formula & system & theory & remark & isotropic ¹³⁹La hyperfine coupling a [MHz] & axial ¹³⁹La hyperfine coupling b (A∥ = a + 2b) [MHz] \\
\hline
A-type lanthanum oxide & Al(La), charge -1, spin 1/2, about Cs symmetry, nucleus: La with 7 O at 2.35 to 2.70 Å, 8.62 Å from the atom with the most spin & PBEsol on HSE06 geometries & hardly checked against measurements for such a metal; the cell is far too small for this state; the orbital term is left out, and may be large; the isotropic part lacks core polarization & 15.0 & -0.30 \\